First-principles data

According to HSE06 + Boltzmann transport with a constant relaxation time, Ba2Cu3P4 (space group Ibam, orthorhombic) (r2SCAN structure, axes c < a < b) (remark: the same calculation in r2SCAN missed its lab check on Hall coefficients for a constant mean free path) has a weak-field ordinary Hall coefficient at 295 K with the magnetic field along the a axis of 8.04 ×10⁻¹⁰ m³/C, a weak-field ordinary Hall coefficient at 295 K with the magnetic field along the b axis of 10.8 ×10⁻¹⁰ m³/C, a normal Hall coefficient at 295 K in a weak magnetic field parallel to c (negative for n-type conduction) of 10.9 ×10⁻¹⁰ m³/C and an orientation-averaged normal Hall coefficient at 295 K (low field, negative for n-type conduction) of 9.94 ×10⁻¹⁰ m³/C.
At the PBEsol + Boltzmann transport with a constant relaxation time level, Ca2Cu2Ga (space group Immm) (r2SCAN structure, axes a < b < c) (remark: the same calculation in r2SCAN missed its lab check on Hall coefficients for a constant mean free path; the mean Hall coefficient's sign depends on the scattering that is assumed; so anisotropic that a polycrystal's value can lie far from the mean) shows a weak-field ordinary Hall coefficient at 295 K with the magnetic field along the a axis of -3.24 ×10⁻¹⁰ m³/C, a weak-field ordinary Hall coefficient at 295 K with the magnetic field along the b axis of 0.737 ×10⁻¹⁰ m³/C, a normal Hall coefficient at 295 K in a weak magnetic field parallel to c (negative for n-type conduction) of 1.03 ×10⁻¹⁰ m³/C and an orientation-averaged normal Hall coefficient at 295 K (low field, negative for n-type conduction) of -0.490 ×10⁻¹⁰ m³/C.
According to HSE06 + Boltzmann transport with a constant mean free path, Sr2Rh5B4 (space group Fmmm, orthorhombic) (r2SCAN structure, axes a < b < c) (remark: the same calculation in r2SCAN missed its lab check) has a weak-field ordinary Hall coefficient at 295 K with the magnetic field along the a axis of 1.70 ×10⁻¹⁰ m³/C, a weak-field ordinary Hall coefficient at 295 K with the magnetic field along the b axis of 7.80 ×10⁻¹⁰ m³/C, a normal Hall coefficient at 295 K in a weak magnetic field parallel to c (negative for n-type conduction) of 4.69 ×10⁻¹⁰ m³/C and an orientation-averaged normal Hall coefficient at 295 K (low field, negative for n-type conduction) of 4.73 ×10⁻¹⁰ m³/C.
At the LAK + Boltzmann transport with a constant mean free path level, Na2HgPb (space group Cmcm) (r2SCAN structure, axes c < b < a) (remark: the same calculation in r2SCAN missed its lab check; a component's sign depends on the scattering that is assumed; so anisotropic that a polycrystal's value can lie far from the mean) shows a weak-field ordinary Hall coefficient at 295 K with the magnetic field along the a axis of 19.7 ×10⁻¹⁰ m³/C, a weak-field ordinary Hall coefficient at 295 K with the magnetic field along the b axis of 110 ×10⁻¹⁰ m³/C, a normal Hall coefficient at 295 K in a weak magnetic field parallel to c (negative for n-type conduction) of 129 ×10⁻¹⁰ m³/C and an orientation-averaged normal Hall coefficient at 295 K (low field, negative for n-type conduction) of 86.2 ×10⁻¹⁰ m³/C.